First-principles data

| formula | case | functional | remark | result |
|---|---|---|---|---|
| bond scission of adsorbed CH3CHC(O)CCHC that gives CH2CHC(O)CCHC* and H* on molybdenum (110) | - | harmonic transition-state theory on RPBE//rev-vdW-DF2 | - | log10 of the forward rate constant in s⁻¹ (200 °C) 9.8; log10 of the forward rate constant in s⁻¹ (300 °C) 10.3; log10 of the forward rate constant in s⁻¹ (400 °C) 10.7; log10 of the backward rate constant in s⁻¹ (300 °C, per site at unit coverages) 6.8 |
| the reaction AlH3(N(CH3)3)* → AlH2(N(CH3)3)* + H* on Al/Ni-terminated NiAl(110) precovered with 8.5 CO per nm² | 0.94 nm² cell | harmonic transition-state theory on optB88-vdW//rev-vdW-DF2 | the same calculation in rev-vdW-DF2 missed its lab check on clean surfaces' barriers; the saddle has no imaginary mode on a rigid slab; the layer rearranges into a higher form than its reference, and a lower one may exist; may be too fast, as any rise to the separated fragments isn't counted | log10 of the forward rate constant in s⁻¹ (200 °C) 10.4; log10 of the forward rate constant in s⁻¹ (300 °C) 10.7; log10 of the forward rate constant in s⁻¹ (400 °C) 10.9; log10 of the reaction probability per collision from the gas (300 °C, if the layer doesn't block it) -1.0 |
| reaction Ti(CH3CH(CH3)O)(CH3C(CH3)O)* → Ti(CH3CH(CH3)O)* + CH3C(CH3)O* on Al-terminated γ-TiAl(110) | - | harmonic transition-state theory on r2SCAN+rVV10//rev-vdW-DF2 | the same calculation in rev-vdW-DF2 missed its lab check on barriers; the energy of spin polarization is rev-vdW-DF2's; the slab's lower magnetic state isn't used | log10 of the forward rate constant in s⁻¹ (200 °C) -6.4; log10 of the forward rate constant in s⁻¹ (300 °C) -3.0; log10 of the forward rate constant in s⁻¹ (400 °C) -0.7; log10 of the backward rate constant in s⁻¹ (300 °C, per site at unit coverages) 4.0 |
| reaction SiH4* + Br* → SiH3* + HBr* on Si-terminated C54-TiSi2(111) | - | harmonic transition-state theory on optB88-vdW//rev-vdW-DF2 | the same calculation in rev-vdW-DF2 missed its lab check on barriers; a pose with a barely broken bond is lower | log10 of the forward rate constant in s⁻¹ (200 °C, per site at unit coverages) 0.0; log10 of the forward rate constant in s⁻¹ (300 °C, per site at unit coverages) 1.8; log10 of the forward rate constant in s⁻¹ (400 °C, per site at unit coverages) 3.1 |
| dissociation of adsorbed Mo(CO)4 into adsorbed Mo(CO)3 and CO on the Si-terminated Mo3Si(110) surface | - | harmonic transition-state theory on r2SCAN+rVV10//rev-vdW-DF2 | the same calculation in rev-vdW-DF2 missed its lab check on barriers; no saddle, as the path falls straight to the products | log10 of the forward rate constant in s⁻¹ (200 °C) 8.4; log10 of the forward rate constant in s⁻¹ (300 °C) 9.1; log10 of the forward rate constant in s⁻¹ (400 °C) 9.6; log10 of the backward rate constant in s⁻¹ (300 °C, per site at unit coverages) 1.8 |
| formation of HCl* and Pt* from PtCl* and H* on the Si-terminated (011) surface of PtSi (lattice constants b < a < c) | - | harmonic transition-state theory on rev-vdW-DF2 | this method missed its lab check on barriers; only an estimate, as no saddle converged | log10 of the forward rate constant in s⁻¹ (200 °C, per site at unit coverages) -4.7; log10 of the forward rate constant in s⁻¹ (300 °C, per site at unit coverages) -1.5; log10 of the forward rate constant in s⁻¹ (400 °C, per site at unit coverages) 0.8; log10 of the backward rate constant in s⁻¹ (300 °C, per site at unit coverages) 11.4 |
| Rh(CH2CHCH2)3 + O → Rh(CH2CHCH2)2(CH2CHCH) + OH reaction with all species adsorbed on Rh(211) | - | harmonic transition-state theory on rev-vdW-DF2 | this method missed its lab check on barriers | log10 of the forward rate constant in s⁻¹ (200 °C, per site at unit coverages) -0.6; log10 of the forward rate constant in s⁻¹ (300 °C, per site at unit coverages) 1.7; log10 of the forward rate constant in s⁻¹ (400 °C, per site at unit coverages) 3.3; log10 of the backward rate constant in s⁻¹ (300 °C, per site at unit coverages) -4.2 |
| splitting of adsorbed Al(CH3CH(CH2)CH3)3Cl into surface-bound Al(CH3CH(CH2)CH3)3 and one chlorine adatom on the aluminum-terminated (110) face of Al3Ti | - | harmonic transition-state theory on optB88-vdW//rev-vdW-DF2 | the same calculation in rev-vdW-DF2 missed its lab check on barriers; only an estimate, as no saddle converged | log10 of the forward rate constant in s⁻¹ (200 °C) 7.7; log10 of the forward rate constant in s⁻¹ (300 °C) 8.6; log10 of the forward rate constant in s⁻¹ (400 °C) 9.3; log10 of the backward rate constant in s⁻¹ (300 °C, per site at unit coverages) 10.9 |
| the reaction Mo(HBr)(NH)Br2* → Mo(NH)Br2* + HBr* on Mo/N-terminated β-Mo2N(001) | - | harmonic transition-state theory on optB88-vdW//rev-vdW-DF2 | the same calculation in rev-vdW-DF2 missed its lab check on barriers; the saddle has no imaginary mode on a rigid slab | log10 of the forward rate constant in s⁻¹ (200 °C) 10.8; log10 of the forward rate constant in s⁻¹ (300 °C) 11.1; log10 of the forward rate constant in s⁻¹ (400 °C) 11.3; log10 of the backward rate constant in s⁻¹ (300 °C, per site at unit coverages) 9.9 |
| HCO(ads) → CH(ads) + O(ads) on hexagonal MoSi2(10-11) (Si termination) | - | harmonic transition-state theory on r2SCAN+rVV10//rev-vdW-DF2 | the same calculation in rev-vdW-DF2 missed its lab check on barriers | log10 of the forward rate constant in s⁻¹ (200 °C) 8.7; log10 of the forward rate constant in s⁻¹ (300 °C) 9.5; log10 of the forward rate constant in s⁻¹ (400 °C) 10.0; log10 of the backward rate constant in s⁻¹ (300 °C, per site at unit coverages) -1.6 |
| TaN(10-11) surface reaction CH2N* → HCN* + H* (ε phase, N-terminated slab) | - | harmonic transition-state theory on rev-vdW-DF2 | this method missed its lab check on barriers | log10 of the forward rate constant in s⁻¹ (200 °C) 7.9; log10 of the forward rate constant in s⁻¹ (300 °C) 8.9; log10 of the forward rate constant in s⁻¹ (400 °C) 9.6; log10 of the backward rate constant in s⁻¹ (300 °C, per site at unit coverages) 1.8 |
| SiCl4* dissociation to SiCl3* + Cl* on Ni-terminated δ-Ni2Si(100) (cell axes ordered b < a < c) | - | harmonic transition-state theory on r2SCAN+rVV10//rev-vdW-DF2 | the same calculation in rev-vdW-DF2 missed its lab check on barriers; the saddle is mainly another motion than the bond's breaking | log10 of the forward rate constant in s⁻¹ (200 °C) 7.9; log10 of the forward rate constant in s⁻¹ (300 °C) 8.7; log10 of the forward rate constant in s⁻¹ (400 °C) 9.3; log10 of the backward rate constant in s⁻¹ (300 °C, per site at unit coverages) -1.9; log10 of the reaction probability per collision from the gas (300 °C) 0.0 |
| the reaction NbCl3* → NbCl2* + Cl* on Si-terminated NbSi2(10-12) | - | harmonic transition-state theory on rev-vdW-DF2 | this method missed its lab check on barriers; the surface itself rearranges | log10 of the forward rate constant in s⁻¹ (200 °C) 8.0; log10 of the forward rate constant in s⁻¹ (300 °C) 8.9; log10 of the forward rate constant in s⁻¹ (400 °C) 9.5; log10 of the backward rate constant in s⁻¹ (300 °C, per site at unit coverages) 8.5 |
| reaction SiBr3I* → SiBr3* + I* on Si-terminated ZrSi2(021) (axes c < a < b) | - | harmonic transition-state theory on rev-vdW-DF2 | this method missed its lab check on barriers; the saddle is mainly another motion than the bond's breaking | log10 of the forward rate constant in s⁻¹ (200 °C) 11.6; log10 of the forward rate constant in s⁻¹ (300 °C) 11.7; log10 of the forward rate constant in s⁻¹ (400 °C) 11.8; log10 of the backward rate constant in s⁻¹ (300 °C, per site at unit coverages) -3.9; log10 of the reaction probability per collision from the gas (300 °C) 0.0 |
| SiI3OH* → SiI2OH* + I* on the Si-terminated tetragonal WSi2(112) surface | - | harmonic transition-state theory on rev-vdW-DF2 | this method missed its lab check on barriers | log10 of the forward rate constant in s⁻¹ (200 °C) 11.1; log10 of the forward rate constant in s⁻¹ (300 °C) 11.5; log10 of the forward rate constant in s⁻¹ (400 °C) 11.7; log10 of the backward rate constant in s⁻¹ (300 °C, per site at unit coverages) -3.5; log10 of the reaction probability per collision from the gas (300 °C) -0.2 |
| bond scission of adsorbed CH3OH that gives CH2OH* and H* on ruthenium (10-15) | - | harmonic transition-state theory on optB88-vdW//rev-vdW-DF2 | the same calculation in rev-vdW-DF2 missed its lab check on barriers | log10 of the forward rate constant in s⁻¹ (200 °C) 7.8; log10 of the forward rate constant in s⁻¹ (300 °C) 8.5; log10 of the forward rate constant in s⁻¹ (400 °C) 9.0; log10 of the backward rate constant in s⁻¹ (300 °C, per site at unit coverages) 4.9; log10 of the reaction probability per collision from the gas (300 °C) 0.0 |
| bond-breaking step that turns adsorbed CNH2 into adsorbed CNH plus hydrogen adatom on Hf/N-terminated HfN(100) | - | harmonic transition-state theory on r2SCAN+rVV10//rev-vdW-DF2 | the same calculation in rev-vdW-DF2 missed its lab check on barriers; the program warned about an electronic state | log10 of the forward rate constant in s⁻¹ (200 °C) 7.5; log10 of the forward rate constant in s⁻¹ (300 °C) 8.5; log10 of the forward rate constant in s⁻¹ (400 °C) 9.2; log10 of the backward rate constant in s⁻¹ (300 °C, per site at unit coverages) -3.3 |
| reaction iPr-amd* + O* → CH3CH(CH3)NC(CH3)NC(CH3)CH3* + OH* on Cu(111) | iPr-amd: N,N'-diisopropylacetamidinate | harmonic transition-state theory on RPBE//rev-vdW-DF2 | - | log10 of the forward rate constant in s⁻¹ (200 °C, per site at unit coverages) 4.4; log10 of the forward rate constant in s⁻¹ (300 °C, per site at unit coverages) 5.8; log10 of the forward rate constant in s⁻¹ (400 °C, per site at unit coverages) 6.9; log10 of the backward rate constant in s⁻¹ (300 °C, per site at unit coverages) 8.9 |
| Co(tmeda)Cl2* + Al(C2H5)2* → Co(tmeda)Cl* + Al(C2H5)2Cl* on the Al/Co-terminated CoAl(110) surface | tmeda: tetramethylethylenediamine | harmonic transition-state theory on optB88-vdW//rev-vdW-DF2 | the same calculation in rev-vdW-DF2 missed its lab check on barriers; only an estimate, as no saddle converged | log10 of the forward rate constant in s⁻¹ (200 °C, per site at unit coverages) 8.3; log10 of the forward rate constant in s⁻¹ (300 °C, per site at unit coverages) 8.9; log10 of the forward rate constant in s⁻¹ (400 °C, per site at unit coverages) 9.4; log10 of the backward rate constant in s⁻¹ (300 °C, per site at unit coverages) 2.4 |
| BBr* dissociation to B* and Br* on the W(110) surface | - | harmonic transition-state theory on optB88-vdW//rev-vdW-DF2 | the same calculation in rev-vdW-DF2 missed its lab check on barriers | log10 of the forward rate constant in s⁻¹ (200 °C) 9.4; log10 of the forward rate constant in s⁻¹ (300 °C) 9.9; log10 of the forward rate constant in s⁻¹ (400 °C) 10.2; log10 of the backward rate constant in s⁻¹ (300 °C, per site at unit coverages) 4.2 |
| BHOC(CH3)(CHC(CH3)(O))* → acac* + BH* on Ir(211) | acac: acetylacetonate | harmonic transition-state theory on r2SCAN+rVV10//rev-vdW-DF2 | the same calculation in rev-vdW-DF2 missed its lab check on barriers | log10 of the forward rate constant in s⁻¹ (200 °C) 4.6; log10 of the forward rate constant in s⁻¹ (300 °C) 6.0; log10 of the forward rate constant in s⁻¹ (400 °C) 7.0; log10 of the backward rate constant in s⁻¹ (300 °C, per site at unit coverages) 0.6 |
| the reaction CCHCHCHC* + O* → CCHCCHC* + OH* on Co(0001) | - | harmonic transition-state theory on optB88-vdW//rev-vdW-DF2 | the same calculation in rev-vdW-DF2 missed its lab check on barriers | log10 of the forward rate constant in s⁻¹ (200 °C, per site at unit coverages) -6.7; log10 of the forward rate constant in s⁻¹ (300 °C, per site at unit coverages) -3.3; log10 of the forward rate constant in s⁻¹ (400 °C, per site at unit coverages) -0.9; log10 of the backward rate constant in s⁻¹ (300 °C, per site at unit coverages) 4.9 |
| elementary step Si2H6* → 2SiH3* on CoSi(100) (Co/Si-terminated) | - | harmonic transition-state theory on rev-vdW-DF2 | this method missed its lab check on barriers; it probably has a faster way to split | log10 of the forward rate constant in s⁻¹ (200 °C) 6.7; log10 of the forward rate constant in s⁻¹ (300 °C) 7.7; log10 of the forward rate constant in s⁻¹ (400 °C) 8.4; log10 of the backward rate constant in s⁻¹ (300 °C, per site at unit coverages) 6.0; log10 of the reaction probability per collision from the gas (300 °C) 0.0 |
| the reaction CH2N* → HCN* + H* on Si-terminated TaSi2(10-12) | - | harmonic transition-state theory on RPBE//rev-vdW-DF2 | the surface itself rearranges | log10 of the forward rate constant in s⁻¹ (200 °C) -1.2; log10 of the forward rate constant in s⁻¹ (300 °C) 1.3; log10 of the forward rate constant in s⁻¹ (400 °C) 3.1; log10 of the backward rate constant in s⁻¹ (300 °C, per site at unit coverages) 3.5 |
| bond-breaking step that turns adsorbed Ti(NH3)I into adsorbed Ti(NH3) plus iodine adatom on N/Ti-terminated TiN(100) | - | harmonic transition-state theory on r2SCAN+rVV10//rev-vdW-DF2 | the same calculation in rev-vdW-DF2 missed its lab check on barriers | log10 of the forward rate constant in s⁻¹ (200 °C) 0.3; log10 of the forward rate constant in s⁻¹ (300 °C) 2.7; log10 of the forward rate constant in s⁻¹ (400 °C) 4.4 |
| the reaction Al(N(CH3)2)F2* → AlF2* + N(CH3)2* on Al-terminated RuAl(100) | - | harmonic transition-state theory on r2SCAN+rVV10//rev-vdW-DF2 | the same calculation in rev-vdW-DF2 missed its lab check on barriers | log10 of the forward rate constant in s⁻¹ (200 °C) -2.6; log10 of the forward rate constant in s⁻¹ (300 °C) 0.2; log10 of the forward rate constant in s⁻¹ (400 °C) 2.2; log10 of the backward rate constant in s⁻¹ (300 °C, per site at unit coverages) 12.0; log10 of the reaction probability per collision from the gas (300 °C) 0.0 |
| the reaction PH3* → PH2* + H* on Al-terminated θ-CuAl2(001) | - | harmonic transition-state theory on rev-vdW-DF2 | this method missed its lab check on barriers | log10 of the forward rate constant in s⁻¹ (200 °C) 7.3; log10 of the forward rate constant in s⁻¹ (300 °C) 8.1; log10 of the forward rate constant in s⁻¹ (400 °C) 8.8; log10 of the backward rate constant in s⁻¹ (300 °C, per site at unit coverages) 4.6; log10 of the reaction probability per collision from the gas (300 °C) -2.9 |
| reaction Ni(Me-amd)2* → Ni(CH3NC(CH2)NCH3)(Me-amd)* + H* on Si-terminated NiSi2(111) | Me-amd: N,N'-dimethylacetamidinate | harmonic transition-state theory on rev-vdW-DF2 | this method missed its lab check on barriers | log10 of the forward rate constant in s⁻¹ (200 °C) 3.3; log10 of the forward rate constant in s⁻¹ (300 °C) 4.8; log10 of the forward rate constant in s⁻¹ (400 °C) 5.9; log10 of the backward rate constant in s⁻¹ (300 °C, per site at unit coverages) 5.9; log10 of the reaction probability per collision from the gas (300 °C) 0.0 |
| the reaction SiCl2CH3* → CH3* + SiCl2* on Si-terminated MnP-type RhSi(011) (axes b < a < c) | - | harmonic transition-state theory on rev-vdW-DF2 | this method missed its lab check on barriers | log10 of the forward rate constant in s⁻¹ (200 °C) 3.2; log10 of the forward rate constant in s⁻¹ (300 °C) 4.8; log10 of the forward rate constant in s⁻¹ (400 °C) 6.0; log10 of the backward rate constant in s⁻¹ (300 °C, per site at unit coverages) 0.2 |